First-principles data

r2SCAN predicts that TlTiSbO6 (space group P312) has an energy of formation of -1.91 eV/atom.
r2SCAN gives Co1 Fe2 Sn3 (space group Cmmm, No. 65) an energy of formation of 0.09 eV/atom.
HSE06 predicts that Ca2 O6 Sb1 Tm1 (space group P21/c, No. 14) has an energy of formation of -2.79 eV/atom.
r2SCAN gives η-W4Ni2C an energy of formation of -0.07 eV/atom.
r²SCAN+rVV10 gives MgZnS2 (space group I-42d) an energy of formation of -1.29 eV/atom.
r²SCAN+rVV10 gives Cu1 Sb2 Y1 (space group P4/nmm, No. 129) an energy of formation of -0.72 eV/atom.
r²SCAN+rVV10 gives In1 Ni2 Sc2 (space group P4/mbm, No. 127) an energy of formation of -0.53 eV/atom.
r²SCAN+U gives marokite (CaMn2O4) an energy of formation of -2.47 eV/atom.